Formula; Space group; System; Method; Remark; Result
NaGaCl4 (sodium tetrachlorogallate); P2_12_12_1, no. 19; K_Na center, 1 in 4; AM05; doubtful: it includes the strain energy of another functional's geometry; substitutional energy -0.68 eV
Ba2Cu2Cd2S5(100) slab; C2/m, no. 12; 6.6 Å film; optB88-vdW; doubtful: it includes the strain energy of another functional's geometry; E_surf 0.67 J m⁻²
GaAg3; Pm-3m, no. 221; -; PET-MAD-S 1.6 (machine-learned potential); -; volume per atom 17.0 Å3/atom
PdCo7Si2Ge2; Pm, no. 6; neutral V_Ge center (site 2 of 2), 24-atom cell; HSE06; doubtful: the cells may be in different spin or electronic states, so their differences needn't come from the stated change; "density of electronic states g(E) within roughly 0.4 eV on either side of the Fermi level 0.215 states/eV per atom; electron spin polarization in an energy window around EF 5.61 %; net μ_spin per cell 20.46 μ_B; maximum atom-resolved spin moment 1.926 μ_B"
BaAg2SnSe3Te; P1, no. 1; Fe_Sn center, 1 in 4; r2SCAN+rVV10; doubtful: the moment doesn't fit the electron count, so bands are partly filled on this k-mesh; "calculated largest energy gap near the Fermi level 0.204 eV; calculated electronic gap between occupied and empty levels 0.000 eV"
Sr2ZnO2I2; I4/mmm, no. 139; 2D sheet, 1 layer; HSE06+D3; -; energy of cleavage 0.18 J m⁻²
Ti2V2GeSi; P4mm; Nb substituting for V, 1 in 8; PBEsol; -; substitutional energy 0.33 eV
GeBi2Se4; R-3m, no. 166; 2D sheet, 1 layer; rVV10; -; EA 5.06 eV
Ag3Cd2BiO6; C2/m; (010) surface, 15.2 Å film; HSE06; doubtful: this k-mesh is coarse for a metal; valence band maximum below the vacuum level 5.71 eV
InCu3O2; Ibam, no. 72; -; HSE06; -; heat of formation -0.46 eV atom⁻¹
beta1-Cu3Al; -; Li_Al center, 1 in 8; r²SCAN; -; "a-axis length 5.772 angstrom; ⟨dNN⟩ (dopant site, 8-fold coordination) 2.489 angstrom; change in cell volume per atom -0.515 %"
LaSc3As4Te4; Pm, no. 6; -; HSE06; -; calculated band-gap energy 0.36 eV